Simulation summary

## amorphous In-Ga-Zn-O (In:Ga:Zn = 3:1:1), O atom (bonded to 3 In and 1 Zn at 2.02 to 2.35 Å), non-defective cell, melt-quench realization 6
DFT (r2SCAN) results
remark: such values missed their lab check; a learned potential made the glass
¹⁷O C_Q: 1.76 MHz
quadrupolar asymmetry parameter ηQ: 0.85

## amorphous In2O3, O atom (bonded to 3 In; 3.58 Å from the defect) at an O vacancy with one H 2.8 Å away (charge -1; as H on metal; the missing O was bonded to 4 In; the metals nearest to the vacant site are In at 1.8 Å, In at 2.1 Å, In at 2.1 Å, In at 2.6 Å and In at 3.7 Å)
LAK on r2SCAN geometries results
remark: such values missed their lab check; a learned potential made the glass; it may ionize in a larger cell; metals trap two of the electrons, and in HSE06 such forms are almost never as stable as charge +1
¹⁷O C_Q: 5.26 MHz

## amorphous Ga-Zn oxide (Ga:Zn = 5:1), O atom (bonded to 2 Ga and 1 Zn; 3.53 Å from the defect) at interstitial H (charge +1; as a hydroxyl; nearest metals Ga at 2.5 Å, Ga at 2.5 Å, Ga at 2.8 Å, Zn at 3.1 Å and Zn at 3.3 Å)
HSE06 on r2SCAN geometries results
remark: such values missed their lab check; a learned potential made the glass
¹⁷O C_Q: 5.37 MHz

## amorphous InZnO_x (In/Zn = 1/2), O atom (bonded to 2 In and 2 Zn at 1.96 to 2.15 Å), non-defective cell, melt-quench realization 4
HSE06 on r2SCAN geometries results
remark: such values missed their lab check; a learned potential made the glass
¹⁷O C_Q: -2.18 MHz